Relaxed structures from a DFT study of (CH3)3CNH2 adsorbed on Ir(111) precovered with 2.9 CH2CHCH2 per nm²

They can include metastable forms and reference structures, such as a clean host or a free molecule. Learned potentials proposed many of the starting structures, and made any amorphous part.

A slab (C13H26Ir96N), relaxed in rev-vdW-DF2 with the first 64 atoms held:
136
Lattice="10.9144 0 0 -5.4572 9.4522 0 0 0 30" pbc="T T F"
Ir 1.364 0.788 6
Ir 4.093 0.788 6
Ir 6.822 0.788 6
Ir 9.55 0.788 6
Ir 0 3.151 6
Ir 2.729 3.151 6
Ir 5.457 3.151 6
Ir 8.186 3.151 6
Ir -1.364 5.514 6
Ir 1.364 5.514 6
Ir 4.093 5.514 6
Ir 6.822 5.514 6
Ir -2.729 7.877 6
Ir 0 7.877 6
Ir 2.729 7.877 6
Ir 5.457 7.877 6
Ir 0 0 8.228
Ir 2.729 0 8.228
Ir 5.457 0 8.228
Ir 8.186 0 8.228
Ir -1.364 2.363 8.228
Ir 1.364 2.363 8.228
Ir 4.093 2.363 8.228
Ir 6.822 2.363 8.228
Ir -2.729 4.726 8.228
Ir 0 4.726 8.228
Ir 2.729 4.726 8.228
Ir 5.457 4.726 8.228
Ir -4.093 7.089 8.228
Ir -1.364 7.089 8.228
Ir 1.364 7.089 8.228
Ir 4.093 7.089 8.228
Ir 0 1.575 10.456
Ir 2.729 1.575 10.456
Ir 5.457 1.575 10.456
Ir 8.186 1.575 10.456
Ir -1.364 3.938 10.456
Ir 1.364 3.938 10.456
Ir 4.093 3.938 10.456
Ir 6.822 3.938 10.456
Ir -2.729 6.301 10.456
Ir 0 6.301 10.456
Ir 2.729 6.301 10.456
Ir 5.457 6.301 10.456
Ir -4.093 8.665 10.456
Ir -1.364 8.665 10.456
Ir 1.364 8.665 10.456
Ir 4.093 8.665 10.456
Ir 1.364 0.788 12.684
Ir 4.093 0.788 12.684
Ir 6.822 0.788 12.684
Ir 9.55 0.788 12.684
Ir 0 3.151 12.684
Ir 2.729 3.151 12.684
Ir 5.457 3.151 12.684
Ir 8.186 3.151 12.684
Ir -1.364 5.514 12.684
Ir 1.364 5.514 12.684
Ir 4.093 5.514 12.684
Ir 6.822 5.514 12.684
Ir -2.729 7.877 12.684
Ir 0 7.877 12.684
Ir 2.729 7.877 12.684
Ir 5.457 7.877 12.684
Ir 0.02 0.013 14.889
Ir 2.741 0 14.925
Ir 8.193 0.011 14.924
Ir 1.375 2.365 14.911
Ir 4.094 2.362 14.913
Ir 6.823 2.367 14.922
Ir 9.541 2.369 14.936
Ir 0.005 4.71 14.927
Ir 2.736 4.71 14.909
Ir 5.461 4.723 14.925
Ir 8.185 4.712 14.907
Ir -4.083 7.094 14.906
Ir -1.357 7.081 14.9
Ir 1.369 7.065 14.893
Ir 4.107 7.082 14.895
Ir 0 9.444 14.888
Ir 5.452 1.519 17.042
Ir -0.003 1.582 17.049
Ir -2.715 6.295 17.015
Ir 2.773 6.315 17.041
Ir 1.411 3.952 17.148
Ir 1.37 8.632 17.057
Ir 4.123 8.654 17.057
Ir 8.186 1.524 17.201
Ir 2.714 1.589 17.15
Ir 4.108 3.904 17.152
Ir -1.384 3.95 17.169
Ir 6.806 3.957 17.171
Ir 0.018 6.283 17.171
Ir 5.483 6.338 17.162
Ir -1.331 8.622 17.165
Ir -4.077 8.679 17.172
C 2.259 1.145 19.183
C 4.739 3.707 19.18
C 6.055 4.414 19.169
C -1.145 4.527 19.211
C 1.32 4.645 19.166
C 0.05 5.429 19.161
C 5.886 5.901 19.198
C -1.96 8.458 19.192
C -3.305 9.108 19.161
N 8.034 1.682 19.376
H 2.195 5.261 19.429
H 1.328 1.643 19.493
H 7.082 2.057 19.469
H 8.659 2.48 19.546
H 4.817 2.645 19.469
H -1.987 7.409 19.521
H 1.738 8.509 19.5
H 4.271 8.919 19.499
H -2.052 5.018 19.595
H 6.78 6.433 19.553
H 3.102 1.529 19.784
H -0.922 3.629 19.822
H 1.304 3.739 19.799
H 3.963 4.194 19.798
H 5.003 6.238 19.77
H 0.022 6.315 19.821
H -4.075 8.662 19.815
H -1.216 9.011 19.789
H 6.824 4.035 19.871
C 9.619 0.072 20.42
H 10.406 0.843 20.41
C 1.688 9.081 20.447
H 6.143 0.081 20.521
C 8.233 0.693 20.505
H 1.811 8.373 21.28
H 4.33 8.866 21.286
C 8.098 1.504 21.805
H 7.111 1.99 21.868
H 8.874 2.283 21.869
H 8.207 0.842 22.676

A slab (C13H26Ir96N), relaxed in rev-vdW-DF2 with the first 64 atoms held:
136
Lattice="10.9144 0 0 -5.4572 9.4522 0 0 0 30" pbc="T T F"
Ir 1.364 0.788 6
Ir 4.093 0.788 6
Ir 6.822 0.788 6
Ir 9.55 0.788 6
Ir 0 3.151 6
Ir 2.729 3.151 6
Ir 5.457 3.151 6
Ir 8.186 3.151 6
Ir -1.364 5.514 6
Ir 1.364 5.514 6
Ir 4.093 5.514 6
Ir 6.822 5.514 6
Ir -2.729 7.877 6
Ir 0 7.877 6
Ir 2.729 7.877 6
Ir 5.457 7.877 6
Ir 0 0 8.228
Ir 2.729 0 8.228
Ir 5.457 0 8.228
Ir 8.186 0 8.228
Ir -1.364 2.363 8.228
Ir 1.364 2.363 8.228
Ir 4.093 2.363 8.228
Ir 6.822 2.363 8.228
Ir -2.729 4.726 8.228
Ir 0 4.726 8.228
Ir 2.729 4.726 8.228
Ir 5.457 4.726 8.228
Ir -4.093 7.089 8.228
Ir -1.364 7.089 8.228
Ir 1.364 7.089 8.228
Ir 4.093 7.089 8.228
Ir 0 1.575 10.456
Ir 2.729 1.575 10.456
Ir 5.457 1.575 10.456
Ir 8.186 1.575 10.456
Ir -1.364 3.938 10.456
Ir 1.364 3.938 10.456
Ir 4.093 3.938 10.456
Ir 6.822 3.938 10.456
Ir -2.729 6.301 10.456
Ir 0 6.301 10.456
Ir 2.729 6.301 10.456
Ir 5.457 6.301 10.456
Ir -4.093 8.665 10.456
Ir -1.364 8.665 10.456
Ir 1.364 8.665 10.456
Ir 4.093 8.665 10.456
Ir 1.364 0.788 12.684
Ir 4.093 0.788 12.684
Ir 6.822 0.788 12.684
Ir 9.55 0.788 12.684
Ir 0 3.151 12.684
Ir 2.729 3.151 12.684
Ir 5.457 3.151 12.684
Ir 8.186 3.151 12.684
Ir -1.364 5.514 12.684
Ir 1.364 5.514 12.684
Ir 4.093 5.514 12.684
Ir 6.822 5.514 12.684
Ir -2.729 7.877 12.684
Ir 0 7.877 12.684
Ir 2.729 7.877 12.684
Ir 5.457 7.877 12.684
Ir 0.003 0.001 14.936
Ir 5.471 0 14.939
Ir 8.185 0.005 14.925
Ir 1.353 2.345 14.899
Ir 4.103 2.34 14.916
Ir 6.837 2.346 14.928
Ir 9.557 2.348 14.923
Ir -2.715 4.74 14.897
Ir 0.006 4.736 14.881
Ir 2.729 4.728 14.888
Ir 5.469 4.72 14.867
Ir -4.081 7.088 14.92
Ir -1.358 7.078 14.921
Ir 1.372 7.095 14.915
Ir 4.085 7.095 14.889
Ir -2.738 9.428 14.891
Ir 2.73 1.555 17.049
Ir 1.371 3.912 17.023
Ir 4.107 3.926 17.044
Ir -1.347 3.963 17.038
Ir 6.819 3.954 17.037
Ir 5.433 6.26 17.041
Ir 4.085 8.608 17.048
Ir -1.373 8.675 17.038
Ir 5.427 1.593 17.212
Ir 8.217 1.585 17.171
Ir 2.767 6.243 17.169
Ir 0.043 6.279 17.172
Ir -4.099 8.63 17.172
Ir 1.354 8.661 17.156
Ir 0.023 1.584 17.298
Ir -2.715 6.271 17.305
C 2.14 6.004 19.187
C 0.807 6.675 19.162
C 0.954 8.162 19.187
C 10.127 1.178 19.296
C 8.709 1.59 19.256
C -2.819 7.234 19.302
C -3.983 8.142 19.252
N 5.721 1.804 19.381
C 0.295 2.097 19.39
H 6.449 2.53 19.358
C -2.895 5.815 19.413
H 3.626 3.543 19.456
H 2.073 4.946 19.473
H -1.856 7.7 19.538
H 0.032 8.65 19.535
H 10.312 0.134 19.567
H 6.213 0.931 19.593
H 0.073 3.149 19.596
H 6 7.64 19.557
H 3.231 0.97 19.652
H 8.563 2.606 19.66
H 7.054 5.36 19.654
H 8.088 0.865 19.797
H 1.255 1.757 19.778
H -2.025 5.267 19.787
H 0.046 6.251 19.845
H 2.898 6.512 19.812
H 1.817 8.489 19.8
H -3.833 9.064 19.826
H 5.012 4.272 20.305
C 4.229 3.501 20.38
C 3.728 1.057 20.634
C 4.822 2.111 20.553
H 4.136 0.07 20.903
H 3.579 3.746 21.233
H 2.986 1.336 21.396
C 5.705 2.066 21.809
H 6.506 2.821 21.758
H 6.169 1.074 21.933
H 5.099 2.273 22.703

A slab (C13H26Ir96N), relaxed in rev-vdW-DF2 with the first 64 atoms held:
136
Lattice="10.9144 0 0 -5.4572 9.4522 0 0 0 30" pbc="T T F"
Ir 1.364 0.788 6
Ir 4.093 0.788 6
Ir 6.822 0.788 6
Ir 9.55 0.788 6
Ir 0 3.151 6
Ir 2.729 3.151 6
Ir 5.457 3.151 6
Ir 8.186 3.151 6
Ir -1.364 5.514 6
Ir 1.364 5.514 6
Ir 4.093 5.514 6
Ir 6.822 5.514 6
Ir -2.729 7.877 6
Ir 0 7.877 6
Ir 2.729 7.877 6
Ir 5.457 7.877 6
Ir 0 0 8.228
Ir 2.729 0 8.228
Ir 5.457 0 8.228
Ir 8.186 0 8.228
Ir -1.364 2.363 8.228
Ir 1.364 2.363 8.228
Ir 4.093 2.363 8.228
Ir 6.822 2.363 8.228
Ir -2.729 4.726 8.228
Ir 0 4.726 8.228
Ir 2.729 4.726 8.228
Ir 5.457 4.726 8.228
Ir -4.093 7.089 8.228
Ir -1.364 7.089 8.228
Ir 1.364 7.089 8.228
Ir 4.093 7.089 8.228
Ir 0 1.575 10.456
Ir 2.729 1.575 10.456
Ir 5.457 1.575 10.456
Ir 8.186 1.575 10.456
Ir -1.364 3.938 10.456
Ir 1.364 3.938 10.456
Ir 4.093 3.938 10.456
Ir 6.822 3.938 10.456
Ir -2.729 6.301 10.456
Ir 0 6.301 10.456
Ir 2.729 6.301 10.456
Ir 5.457 6.301 10.456
Ir -4.093 8.665 10.456
Ir -1.364 8.665 10.456
Ir 1.364 8.665 10.456
Ir 4.093 8.665 10.456
Ir 1.364 0.788 12.684
Ir 4.093 0.788 12.684
Ir 6.822 0.788 12.684
Ir 9.55 0.788 12.684
Ir 0 3.151 12.684
Ir 2.729 3.151 12.684
Ir 5.457 3.151 12.684
Ir 8.186 3.151 12.684
Ir -1.364 5.514 12.684
Ir 1.364 5.514 12.684
Ir 4.093 5.514 12.684
Ir 6.822 5.514 12.684
Ir -2.729 7.877 12.684
Ir 0 7.877 12.684
Ir 2.729 7.877 12.684
Ir 5.457 7.877 12.684
Ir 5.459 0.015 14.884
Ir 8.189 0.004 14.899
Ir 1.385 2.368 14.908
Ir 4.098 2.369 14.919
Ir 6.823 2.363 14.929
Ir 9.545 2.357 14.92
Ir -2.726 4.733 14.89
Ir 0.019 4.725 14.894
Ir 2.747 4.724 14.915
Ir 5.461 4.726 14.917
Ir -4.086 7.083 14.919
Ir -1.347 7.072 14.932
Ir 1.375 7.074 14.926
Ir 4.092 7.065 14.926
Ir -5.447 9.439 14.881
Ir -2.724 9.444 14.906
Ir -1.315 8.671 17.027
Ir 1.364 8.702 17.05
Ir 4.092 8.688 17.034
Ir 0.022 1.564 17.055
Ir -1.352 3.937 17.051
Ir 1.377 3.891 17.06
Ir 4.139 3.941 17.149
Ir 6.863 3.973 17.051
Ir 2.721 1.533 17.159
Ir 5.446 1.571 17.198
Ir 8.216 1.595 17.203
Ir -2.694 6.304 17.165
Ir -0.003 6.303 17.185
Ir 2.753 6.326 17.17
Ir 5.451 6.319 17.158
Ir -4.094 8.66 17.151
C -4.077 7.83 19.146
C 3.295 1.375 19.195
C 4.654 2.005 19.18
C 4.557 3.496 19.189
C -2.854 6.986 19.177
C 5.604 7.001 19.175
C 1.382 5.585 19.262
C 0.098 6.213 19.324
C 2.613 6.318 19.305
H 8.279 0.259 19.408
N 8.096 1.272 19.374
H 1.428 4.484 19.355
H 3.31 0.33 19.533
H 7.082 1.372 19.515
H -0.188 2.088 19.526
H 5.482 3.995 19.515
H -1.963 7.553 19.477
H 4.721 7.584 19.469
H -2.054 3.86 19.586
H -0.72 5.593 19.695
H 3.473 5.791 19.715
H 0.103 7.232 19.73
H 2.51 7.343 19.684
H 2.549 1.942 19.781
H 3.706 3.859 19.793
H -2.953 6.082 19.804
H 5.687 6.095 19.804
H -4.07 8.725 19.796
H 5.35 1.565 19.925
H 10.51 0.561 20.424
C -0.614 1.643 20.444
C 8.804 1.916 20.54
C 8.51 3.41 20.532
H 7.428 3.606 20.615
H -0.098 2.079 21.314
H -1.897 3.9 21.376
H 8.422 0.179 21.816
C 8.234 1.265 21.81
H 7.148 1.433 21.889
H 8.711 1.695 22.703

A slab (C13H26Ir96N), relaxed in rev-vdW-DF2 with the first 64 atoms held:
136
Lattice="10.9144 0 0 -5.4572 9.4522 0 0 0 30" pbc="T T F"
Ir 1.364 0.788 6
Ir 4.093 0.788 6
Ir 6.822 0.788 6
Ir 9.55 0.788 6
Ir 0 3.151 6
Ir 2.729 3.151 6
Ir 5.457 3.151 6
Ir 8.186 3.151 6
Ir -1.364 5.514 6
Ir 1.364 5.514 6
Ir 4.093 5.514 6
Ir 6.822 5.514 6
Ir -2.729 7.877 6
Ir 0 7.877 6
Ir 2.729 7.877 6
Ir 5.457 7.877 6
Ir 0 0 8.228
Ir 2.729 0 8.228
Ir 5.457 0 8.228
Ir 8.186 0 8.228
Ir -1.364 2.363 8.228
Ir 1.364 2.363 8.228
Ir 4.093 2.363 8.228
Ir 6.822 2.363 8.228
Ir -2.729 4.726 8.228
Ir 0 4.726 8.228
Ir 2.729 4.726 8.228
Ir 5.457 4.726 8.228
Ir -4.093 7.089 8.228
Ir -1.364 7.089 8.228
Ir 1.364 7.089 8.228
Ir 4.093 7.089 8.228
Ir 0 1.575 10.456
Ir 2.729 1.575 10.456
Ir 5.457 1.575 10.456
Ir 8.186 1.575 10.456
Ir -1.364 3.938 10.456
Ir 1.364 3.938 10.456
Ir 4.093 3.938 10.456
Ir 6.822 3.938 10.456
Ir -2.729 6.301 10.456
Ir 0 6.301 10.456
Ir 2.729 6.301 10.456
Ir 5.457 6.301 10.456
Ir -4.093 8.665 10.456
Ir -1.364 8.665 10.456
Ir 1.364 8.665 10.456
Ir 4.093 8.665 10.456
Ir 1.364 0.788 12.684
Ir 4.093 0.788 12.684
Ir 6.822 0.788 12.684
Ir 9.55 0.788 12.684
Ir 0 3.151 12.684
Ir 2.729 3.151 12.684
Ir 5.457 3.151 12.684
Ir 8.186 3.151 12.684
Ir -1.364 5.514 12.684
Ir 1.364 5.514 12.684
Ir 4.093 5.514 12.684
Ir 6.822 5.514 12.684
Ir -2.729 7.877 12.684
Ir 0 7.877 12.684
Ir 2.729 7.877 12.684
Ir 5.457 7.877 12.684
Ir -1.368 2.376 14.904
Ir 1.374 2.355 14.876
Ir 4.09 2.363 14.922
Ir 6.81 2.374 14.888
Ir -0.01 4.721 14.92
Ir 2.752 4.718 14.902
Ir 5.456 4.719 14.927
Ir 8.191 4.712 14.925
Ir -4.074 7.096 14.896
Ir -1.355 7.077 14.909
Ir 1.359 7.076 14.902
Ir 4.102 7.105 14.912
Ir -5.447 9.446 14.912
Ir -2.718 9.448 14.917
Ir -0.01 9.447 14.9
Ir 2.738 9.449 14.918
Ir 5.466 1.521 17.044
Ir -0.009 1.584 17.021
Ir 8.161 1.573 17.048
Ir 1.392 3.913 17.031
Ir -2.759 6.289 17.036
Ir 2.74 6.302 17.046
Ir 2.69 1.584 17.136
Ir 5.466 6.337 17.061
Ir 1.358 8.656 17.062
Ir 6.816 3.935 17.167
Ir 0.038 6.275 17.163
Ir -1.336 8.616 17.167
Ir -4.064 8.66 17.194
Ir 4.09 8.652 17.197
Ir -1.352 3.906 17.297
Ir 4.088 3.937 17.276
C 2.295 1.18 19.187
C -0.045 5.799 19.24
C -1.943 8.492 19.197
C -3.283 9.145 19.166
H 8.898 0.477 19.328
C 5.015 3.393 19.26
C 6.388 3.926 19.257
C -1.207 4.892 19.297
H 4.938 2.307 19.418
C -1.083 3.475 19.398
C 3.824 4.163 19.404
N 4.101 9.137 19.367
H 10.491 0.106 19.471
H 1.382 1.691 19.532
H 0.884 5.295 19.545
H -2.003 7.452 19.539
H -0.094 3.066 19.628
H -2.175 5.336 19.556
H 2.476 6.943 19.594
H 6.464 4.947 19.655
H 3.911 5.204 19.709
H 3.151 1.527 19.79
H 9.002 2.896 19.811
H 7.09 3.248 19.761
H 2.915 3.667 19.753
H -0.174 6.733 19.797
H -1.185 9.04 19.788
H 5.172 6.827 19.883
H -4.021 8.703 19.856
H 1.657 8.395 20.191
C 2.444 7.66 20.431
C 3.794 8.338 20.608
C 4.907 7.317 20.835
H 5.814 7.793 21.238
H 2.162 7.127 21.351
H 8.373 0.603 21.638
H 4.583 6.552 21.556
C 3.736 9.332 21.777
H 10.14 0.436 21.87
H 3.561 8.798 22.722
